According to GGA-PBE, ordered AgTa₀.₅Nb₀.₅O₃ (No. 146) has an atomic volume of 13 A^3/atom.